G0W0@ωB97X-D3(BJ)//ωB97X-D3(BJ) gives gaseous P(SMe)3 (name: tris(methanethiolato)phosphine) a binding energy of the occupied level numbered 7 from the HOMO, degenerate sets counted once of 12.6 eV, a binding energy of the occupied level numbered 8 from the HOMO, degenerate sets counted once of 14.0 eV, a binding energy of the occupied level numbered 9 from the HOMO, degenerate sets counted once of 14.7 eV, a binding energy of the occupied level numbered 10 from the HOMO, degenerate sets counted once of 15.2 eV and a binding energy of the occupied level numbered 11 from the HOMO, degenerate sets counted once of 17.2 eV. HSE06 ΔSCF on r²SCAN+rVV10 geometries gives a C atom (bonded to 2 F and C, and to N of the surface) of intact adsorbed hexafluorobutadiene on pristine AlN (101̄0) facet (coverage 1.08 per nm²) (remark: not checked against measurements; at best metastable, as a reacted form is lower) a C 1s binding energy shift relative to C bonded to 2 F and C in gas-phase C₄F₆ of -1.17 eV. rev-vdW-DF2 gives CH₃CH₂I(a) → CH₃CHI(a) + H(a) on Ir(111) precovered with 1.9 hexafluoroacetylacetonato ligands/nm² (1.61 nm² cell, hfac: hexafluoroacetylacetonate) (remark: this method missed its lab check on clean surfaces' barriers) a barrier height from the adsorbed reactant to the transition state of 0.76 eV and a reverse activation energy relative to the separately adsorbed products of 0.60 eV. ωB97M-V/C-PCM//B3LYP-D4 predicts that aqueous H₂O₂ oxidation, with HCl participating, of the Ge–Si bond in a cluster mimicking SiGe (Ge(SiH₃)₂(OH)-SiH₃) (3 further explicit waters, etchant at 1 mol/L, its parts already together, multistep oxidation) (remark: this method missed its lab check; ωB97M-V's barriers for Ge and SiGe are far above those from measured etch rates) has a Gibbs energy of activation at 25 °C taken as the largest increase from the reactants or any preceding minimum of 80.7 kJ/mol and a log10 of the per-bond transition state theory rate in s⁻¹ at 25 °C with 1 M preformed etchant complex of -1.3. optB88-vdW//rev-vdW-DF2 gives Rh(MeCp)(chd) adsorbed on Rh(211) precovered with 1.7 (MeCp) per nm² (1.78 nm² cell, chd: 1,3-cyclohexadiene) (remark: the same calculation in rev-vdW-DF2 missed its lab check on clean surfaces; an adsorbed state may be short-lived; the layer has a lower arrangement that the search missed) an Ead (negative = bound) of -2.73 eV. optB86b-vdW on r²SCAN geometries predicts that In on N's site in VN in P-6m2 (remark: not checked against measurements; a structure wasn't relaxed in its final electronic state) has an E_sol(In) vs. bulk In and N₂ of 13.26 eV. r2SCAN gives the Ag-Sn compound Ag₃Sn in Pmmn (D0a structure, axes b < c < a, in shear on (001) along [010], other stresses relaxed) a strain perpendicular to the slip plane at a shear strain of 1.4% of 0.0 %, a strain perpendicular to the slip plane at a shear strain of 3.5% of 0.0 %, a strain perpendicular to the slip plane at a shear strain of 7% of -0.2 %, a strain perpendicular to the slip plane at a shear strain of 8.8% of -0.3 %, a strain perpendicular to the slip plane at a shear strain of 10.5% of -0.5 % and a strain perpendicular to the slip plane at a shear strain of 12.2% of -0.7 %. r²SCAN+rVV10 predicts that the reaction O-H* + WF6 → O-WF5* + HF (first ligand exchange) on β-Si3N4(0001) with 6.0 OH and 6.0 NH per nm² (1.50 nm² cell) (remark: includes a rearrangement of the surface; other bonds change too) has a change in zero-point energy upon adsorption, before any reaction of 0.06 eV. r2SCAN predicts that Cu3Sn in Pmmn (D0a structure, axes b < c < a, in tension along [001], other stresses relaxed) has a smallest Christoffel matrix eigenvalue ρv² over all directions at 15% tensile strain of 14.5 GPa. r²SCAN+rVV10 predicts that one NH3 molecule in GeS₂ (amorphous) (at one cell's bottleneck, in a ring of 11 Ge and 11 S atoms, centred 2.4 Å from the nearest atom of the undisturbed glass, closest contact H to S 2.24 Å, at the transition state) (remark: a learned potential made the glass; the barrier is only a lower bound for its path; a lower path may be missing) has a 7th highest harmonic vibrational wavenumber of the guest in the rigid glass of 310 cm^-1, a 8th highest harmonic vibrational wavenumber of the guest in the rigid glass of 270 cm^-1, a 9th highest harmonic vibrational wavenumber of the guest in the rigid glass of 210 cm^-1, a 10th highest harmonic vibrational wavenumber of the guest in the rigid glass of 120 cm^-1 and a 11th highest harmonic vibrational wavenumber of the guest in the rigid glass of 90 cm^-1. transition-state theory on HSE06-D3(BJ)//r²SCAN+rVV10 predicts that the reaction O-Al(OMe)2* + H2O → O-Al(OH)(OMe)* + MeOH (co-reactant's ligand exchange; following O-H* + Al(OMe)3 → O-Al(OMe)2* + MeOH; the grafted Al is bonded to one O and two OH of the surface) on hydroxylated α-Al2O3(0001), with 15.3 bridging OH per nm² (1.37 nm² cell) (remark: r2SCAN+rVV10 missed its lab check on barriers; the products lie above the transition state) has a log10 of the first-order rate constant in s⁻¹ for barrier crossing from the adsorbed state at 300 °C of 10.1 and a log10 of the first-order rate constant in s⁻¹ for barrier crossing from the adsorbed state at 400 °C of 10.6. G0W0@ωB97X-D3(BJ)//ωB97X-D3(BJ) gives gaseous Hf(OMe)4(AsH3) (name: (arsine)tetramethoxohafnium) (remark: not checked against measurements) a binding energy of the occupied level numbered 1 from the HOMO, degenerate sets counted once of 9.5 eV, a binding energy of the occupied level numbered 2 from the HOMO, degenerate sets counted once of 9.8 eV, a binding energy of the occupied level numbered 3 from the HOMO, degenerate sets counted once of 10.4 eV, a binding energy of the occupied level numbered 4 from the HOMO, degenerate sets counted once of 10.9 eV, a binding energy of the occupied level numbered 5 from the HOMO, degenerate sets counted once of 11.3 eV and a binding energy of the occupied level numbered 6 from the HOMO, degenerate sets counted once of 13.4 eV. PBEsol ΔSCF on r²SCAN+rVV10 geometries predicts that a surface N atom (bonded to 2 H and Si, and to In of the adsorbate; 0.1 Å below the adsorbate-free surface's top heavy atom) beside the adsorbed product of the step N-H* + InMe3 → N-InMe2* + CH4 on NH₂/H-terminated Si(100)-(2×1) (one of each per dimer, all NH₂ on the same side of the dimer row) (coverage 0.85 per nm²) (remark: its lab check passed, but had no case like this; the product may have lower forms) has a N 1s binding energy (referenced to the vacuum level of the adsorbate-free surface, calibrated to one measured line) of 403.26 eV. DD-r²SCAN predicts that Si-site Ti neighboring an interstitial F atom in 4H-silicon carbide (in its lowest form at each charge) (remark: not checked against measurements) has an algebraically smallest eigenvalue of Pij, the elastic dipole tensor, in the +1 charge state with EF at the valence-band edge (positive if the crystal expands) of 19.1 eV, a middle of the three eigenvalues of the elastic dipole P, charge state q = +1, Fermi level pinned at the VBM, P > 0 for expansion of 19.1 eV and a P1 in the +1 charge state for EF = Ev (elastic dipole principal values ordered P1 ≥ P2 ≥ P3, positive for dilatation of the crystal) of 27.7 eV. r²SCAN+rVV10 predicts that the band of the O-H stretch of weakly hydrogen-bonded OH bonded to Si (one mode per cell) at the reacting site before the step O-MoCl4* + H2O → O-MoCl3(OH)* + HCl (earlier: MoCl5 binds at O-H and loses Cl as HCl) on hydroxylated (101) face of α-cristobalite SiO₂ with 4.9 OH nm⁻² present as single silanols (1.6 nm² cell) (remark: such values missed their lab check in r2SCAN+rVV10) has a wave number (harmonic) of 3696 cm^-1 and a harmonic band position after H → D exchange of 2692 cm^-1. PBEsol on r²SCAN+rVV10 geometries gives a shorted MIM capacitor with a wurtzite Al₀.₆₇Sc₀.₃₃N(0001) dielectric and Pt(111) electrodes (8 cation planes thick, ordered alloy with zigzag chains of the rarer cation, fcc Pt strained to fit the film, abrupt single-domain model, with Ta in place of the metal of the electrode's first plane at its top interface, at the top electrode) (remark: the same calculation in r2SCAN+rVV10 missed its lab check; an electrode reconstructed; includes any change in the interface's bonding) a change in electron Schottky barrier height on polarization reversal (P away from minus toward the electrode) of -0.92 eV. rev-vdW-DF2//r²SCAN+rVV10 predicts that the reaction WF6 → WF5* + F* (dissociative adsorption) on bare Cu2O(111) (1.24 nm² cell) (remark: not checked against measurements; other bonds change too) has a relative energy of the product (non-interacting reactants taken as zero) of -1.11 eV. r2SCAN gives Zn-site Ag neighboring Zn-site Al in ZnO (zinc(II) oxide) (charge +1, C1 symmetry, local vibrational mode: the highest of 8, mainly a stretch of O-Al) (remark: its lab check passed, but had no case like this) a wave number within the harmonic approximation of 751 cm^-1 and an ω_harm (¹⁶O→¹⁸O, one O at 1.75 Å from defect Al) of 727 cm^-1. PBE0-D3(BJ)/SMD//B3LYP-D4 with no outer waters and a literature proton hydration energy predicts that the acid–base equilibrium [ScCl(H₂O)₅]²⁺ ⇌ H⁺ + [ScCl(OH)(H₂O)₄]⁺ in aqueous medium (remark: the same calculation in ωB97M-V/SMD missed its lab check; the method's mean absolute error on like measurements is 4.1 log units) has a −log₁₀ Ka (T = 25 °C) of 1.4. harmonic transition-state theory on optB88-vdW//rev-vdW-DF2 gives the reaction Ru(CO)4* → Ru(CO)3* + CO* on Al-terminated RuAl(100) precovered with 7.4 CO per nm² (1.07 nm² cell) (remark: the same calculation in rev-vdW-DF2 missed its lab check on clean surfaces' barriers; may be too fast, as any rise to the separated fragments isn't counted) a log10 γ (reaction probability per gas-phase collision with the surface, no blocking by the layer, 300 °C) of 0.0. ωB97X-D3(BJ) gives an intermediate of the gas-phase oxidative addition Ir(C2H4)(acac) + CH4 → IrH(C2H4)(acac)(CH3) (singlet, with both the old and the new bonds; acac: acetylacetonate) a C–H separation for the bond that undergoes scission in the reaction of 1.18 angstrom, a Mayer bond index of the C-H bond that the reaction cleaves of 0.72, a r(Ir–C) for the bond made in the reaction of 2.35 angstrom, a MBO of the Ir–C bond that forms in the reaction of 0.34, a r(Ir–H) for the bond made in the reaction of 1.75 angstrom and a MBO of the Ir–H bond that forms in the reaction of 0.32. all-electron r²SCAN ΔSCF on r²SCAN+rVV10 geometries gives a C atom (bonded to 3 H and N) of gaseous methylhydrazine (MeNHNH2) (isolated molecule) a XPS chemical shift of C 1s vs. C bonded to 4 H in CH₄(g) of 0.73 eV. PBEsol ΔSCF on r²SCAN geometries predicts that Al-site Co in rhombohedral lanthanum aluminum oxide in R3̄c (charge 0, atom: Al with 6 O at 1.89 to 1.91 Å, 3.8 Å from the defect) (remark: such values missed their lab check, which had only other elements) has an Al 2p core-level shift relative to the perfect crystal of 0.03 eV. PBEsol (partly with r²SCAN force constants) + T-matrix and Boltzmann transport predicts that Al-site Hf in AlSb (aluminum antimonide) (charge +1, no free-carrier scattering, 1e20 defects/cm³) (remark: the same calculation in r2SCAN missed its lab check on dopants that give free carriers) has a phonon thermal conductivity at 300 K with the defect's mass mismatch but unchanged force constants of 20.4 W m⁻¹ K⁻¹. HSE06 on r²SCAN geometries predicts that a Zn atom (bonded to 4 O; 3.27 Å from the defect) at an O vacancy holding two H (charge 0; as two H on metals; the missing O was bonded to 1 In, 1 Ga and 1 Zn; nearest metals Ga at 1.7 Å, Zn at 2.1 Å, In at 2.2 Å, Zn at 3.4 Å and Ga at 3.5 Å) in non-crystalline In–Ga–Zn oxide with [In]:[Ga]:[Zn] = 2:1:2 (remark: such values missed their lab check; a learned potential made the glass) has a ⁶⁷Zn quadrupolar coupling constant C_Q of -21.1 MHz. rev-vdW-DF2 predicts that Ti(C₆H₆)₂ adsorbed on the (131) surface of C54-phase TiSi₂ with mixed Si/Ti termination (lattice parameters a < b < c) (remark: this method missed its lab check) has an Ead (negative = bound) of -1.41 eV and a formation energy E_f with respect to solid titanium and gaseous CH₄ and H₂ of 11.19 eV. ωB97M-V//r²SCAN+rVV10 gives the ligand transfer F* + Al(CH3)3 → CH3* + AlF(CH3)2, which hands CH3 to a top Hf atom (originally bonded to 5 F and 3 O; already with 1 CH3 in place of as many F) on m-HfO₂(1̄11) fluorinated to 18.3 F per nm² (1.31 nm² cell) (remark: not checked against measurements; a surface atom is also pulled from its site; the product has a lower form; the starting surface has a lower form; the surface is metastable, as it has a lower form) a reaction energy from the separated reactants to the separated products of 1.21 eV and an energy to desorb the gaseous product of 2.65 eV. r²SCAN+rVV10 predicts that antipolar orthorhombic (Pbca) Hf0.5Zr0.5O2 with Ba on 6.25% of the cation sites and compensating vacancies on 3.12% of the O sites (clamped to the polar phase's (001) plane at -2% biaxial strain, in its own lowest orientation, one quasi-random Hf15Zr15Ba2O62 cell) (remark: not checked against measurements) has an energy relative to the polar orthorhombic Pca2_1 film of -54.3 meV per formula unit. HSE06 predicts that Ga-site K in GaN (gallium(III) nitride) (charge -1, spin 1/2, about Cs symmetry, nucleus: K with 5 N at 2.33 to 3.12 Å, part of the defect, 2.33 Å from the atom with the most spin) (remark: the isotropic part lacks core polarization) has a smallest-magnitude principal value of the ³⁹K hyperfine tensor of 5.52 MHz, an intermediate-magnitude principal value of the ³⁹K hyperfine tensor of 5.52 MHz and a principal hyperfine constant A of ³⁹K with the greatest absolute value of 25.6 MHz. HSE06 ΔSCF on r²SCAN geometries predicts that the metal atom (of those within 4 Å) whose 1s level changes most at an O vacancy (charge +2) in amorphous In-Ga oxide (In:Ga = 1:1) (remark: not checked against measurements; a learned potential made the glass; without the cell's charged background, about 0.2 eV higher per unit of positive charge; some sites include a lasting rearrangement of the glass) has a ΔEB(Ga 2p) relative to the Ga average in the defect-free film (mean of 11 sites where the atom is Ga) of 0.12 eV, a lowest Ga 2p chemical shift from the mean gallium binding energy in the defect-free film (11 sites where the atom is gallium) of -0.71 eV, a XPS binding-energy shift of Ga 2p from the gallium average in the defect-free film (highest value among 11 sites where the probed atom is Ga) of 0.81 eV, a Ga 2p core-level shift (CLS) averaged over the 5 sites with 4 O as bonded neighbours and referenced to the mean Ga binding energy in the defect-free film of 0.47 eV and a Ga 2p core-level shift (CLS) averaged over the 6 sites with 5 O as bonded neighbours and referenced to the mean Ga binding energy in the defect-free film of -0.17 eV. HSE06-D3(BJ)//r²SCAN+rVV10 predicts that the etch step (*Ge)(*GeH)GeI2 + HI(g) → (*Ge)GeI3 + *GeH2 (HI breaking the Ge-Ge chain bond; once the site has reacted with 1 HI) on slab of Ge(110) whose top-layer atoms are each capped with one H (1.36 nm² cell) (remark: its k-points omit Γ, so the gap may be too wide) has a calculated thin-slab energy gap before the reaction step, taking surface states into account of 1.46 eV, a vacuum-referenced highest occupied eigenvalue of the slab prior to the step of -5.58 eV and a pre-reaction lowest unoccupied energy level of the slab with respect to vacuum of -4.13 eV. r2SCAN gives an O atom (bonded to 3 In and 1 Zn; 2.84 Å from the defect) at an O vacancy holding one H (charge +1; as H on metal; the missing O was bonded to 2 In and 1 Zn; nearest metals Zn at 1.8 Å, In at 2.1 Å, In at 2.6 Å, In at 3.7 Å and Zn at 3.8 Å) in amorphous In-Zn oxide (In:Zn = 2:1) (remark: not checked against measurements; a learned potential made the glass; includes a lasting rearrangement of the glass; without the cell's charged background, about 0.2 eV higher per unit of positive charge; with the core hole its sign may differ) an initial-state contribution to the O 1s binding energy shift from the average over O atoms in the defect-free film of 0.08 eV and an O 1s binding energy shift in the initial-state approximation, relative to the same atom without the defect of -0.07 eV.